r2SCAN shifted to the HSE06 gap predicts that AgCuGa2Se4 [I-4] has a refractive index at long wavelengths of 2.79, an electronic permittivity of 7.76, a refractive index at 589 nm of 3.07, a birefringence at long wavelengths of 0.020, a birefringence at 589 nm of 0.099 and an onset of direct absorption at 1 per μm of 1.43 eV.

r2SCAN gives Hf2ZrAl [#123] a states at the Fermi level of 0.77 per eV per atom.

r2SCAN gives Zr2TiGa2 [#127] a log moment slope with log volume of 0.90 and a hydrostatic bulk modulus of 118 GPa.

r2SCAN predicts that V4CrIr [#65] has a states at Fermi level with spin-orbit coupling of 0.51 per eV per atom and a cohesive energy with spin-orbit coupling of 5.07 eV/atom.

r2SCAN+U gives LiCoPaO4 [#74] an energy above hull of 115 meV/atom, a density of 6.58 g/cm³ and a formation energy with spin-orbit coupling of -2.753 eV/atom.

r2SCAN gives SrNiCu2 [R-3m] a mean Bader charge (Sr) of 1.35 e, a mean Bader charge (Ni) of -0.48 e and a mean Bader charge (Cu) of -0.44 e.

r2SCAN gives NdGa6 [#125] a plasma frequency of 4.08 eV, a rms Fermi velocity of 10.1 ×10⁵ m/s, a resistivity times mean free path of 32.3 ×10⁻¹⁶ Ω m², a lowest plasma frequency of 2.79 eV, a highest plasma frequency of 4.59 eV and a resistivity times mean free path along best axis of 26.9 ×10⁻¹⁶ Ω m².

r2SCAN shifted to the HSE06 gap predicts that Ag3RuF6 [#14] has a refractive index at 589 nm (along b) of 1.85, a refractive index at 589 nm (at 5° from c) of 1.87 and a refractive index at 589 nm (nearly perpendicular to the bc plane) of 1.89.

r2SCAN gives MgRh3B [P63/mmc] a states at the Fermi level per eV per atom of its element (Rh 4d) of 1.17 and a states at the Fermi level per eV per atom of its element (B 2p) of 0.13.

r2SCAN+rVV10 shifted to the HSE06 gap predicts that MgInGaSe4 [I-4] has a refractive index at 589 nm (across c) of 2.69 and a refractive index at 589 nm (along c) of 2.67.

r2SCAN predicts that MgMoO4 (magnesium molybdate) [#141] has a density of 4.08 g/cm³.

HSE06 gives Li2ZnGe [#194] a calculated band gap of 0.00 eV.